Computed values

AgGaS2 [P3m1], +1.5% uniaxial strain along [11-20] / r²SCAN (remark: doubtful: the cells may differ in a second way, such as a distortion that only some of them made, so their differences needn't come from the stated change) / me*: 0.36 m_0
SnSO₃ [P2₁/m] / TPSS / me*: 0.62 m_0
C₂₈H₃₀O₂S₂ [P-1], at 3 GPa / TASK / me*: 1.23 m_0
Pb₃SnTe₄ [C2/m] / GGA-PBEsol (remark: doubtful) / me*: 0.12 m_0
LiNbO3-type ZnSnO3 [R3c], +0.75% biaxial strain in the (11-20) plane / r²SCAN / me*: 0.22 m_0
Pb₂NiF₆ [P-3m1], at the lattice parameters of Ba₂NiF₆ / HSE / me*: 0.84 m_0
CuAgB₂S₄ [I-4] / GGA-PBEsol / me*: 0.57 m_0
Sr₃CaO₁₂ [C2], sheared by +3.6% between the [010] and [001] axes / r²SCAN / me*: 1.39 m_0
tellurite (TeO₂), -4.5% (001) biaxial strain / r²SCAN+D3(BJ) / me*: 0.50 m_0
Cs2ThBr6 [Fm-3m] / HSE / me*: 1.29 m_0
Be₄Zn₂Se₅Te [P3m1] / LDA / me*: 0.18 m_0
HfZrSn₂S₈ [C2/m], -1.2% (001) biaxial strain / r²SCAN / me*: 0.45 m_0